With DFT-PBEsol, we obtain for the (211) surface of Os2TiAl (space group Fm-3m) a surface energy γ of 3.12 J/m^2.
With DFT-r2SCAN, we obtain for K3Sr2P (space group P4/nmm) a magnetization M of 0.00 μB/atom.
Calculations on Na3AgAu2Se3 (space group C2/m) with r²SCANh yield a low-frequency dielectric constant of 7.5.
Calculations on the (10-11) surface of Hf4InGaC2 (space group P-6m2) with DFT-r2SCAN yield a surface energy γ of 2.10 J/m^2.
Calculations on the (11-1) surface of K5Re(CN)6 (space group C2/m) with r²SCAN+rVV10 yield a valence band maximum below the vacuum level of 4.19 eV.
Calculations on CsCdAs (space group P6<sub>3</sub>/mmc, hexagonal) with DFT-HSE06 yield a computed min. direct gap of 0.55 eV and a computed SOC-corrected band gap of 0.44 eV.
Calculations on HfW<sub>2</sub>N<sub>4</sub> (space group Pnnm, orthorhombic) with DFT-HSE06 yield a computed bandgap of 0.00 eV.
Calculations on rhodium dioxide (space group Pbcn, orthorhombic) with r²SCAN+rVV10 yield a magnetization M of 0.33 μB/atom.